Crystal, Space group, System, Theory, Largest lasting moment of a d shell in the paramagnet [μB], Largest instantaneous moment of a d shell [μB], Mass enhancement of the quasiparticles
Ta3TiW4, Cmmm, -, PBEsol+DMFT, 0.150, 1.576, 1.027
Pt3Ni2Cu, P4/mmm, -, PBEsol+DMFT, 0.346, 1.060, 1.512
Zr2WTi3, R-3m, -, PBEsol+DMFT, 0.209, 1.635, 1.108
Ba2CoGe, Cm, -, PBEsol+DMFT, 0.360, 1.411, 1.321
V6N, P-31m, at the lattice parameters of Ti6N, PBEsol+DMFT, 0.667, 2.106, 1.720
TiTaMoAl, F-43m, -, PBEsol+DMFT, 0.061, 1.634, 1.065
Ni2Ga2Ge, P-3m1, -, PBEsol+DMFT, 0.014, 0.968, 1.115
CuPtNiAl3, P4mm, -, PBEsol+DMFT, 0.031, 0.920, 1.049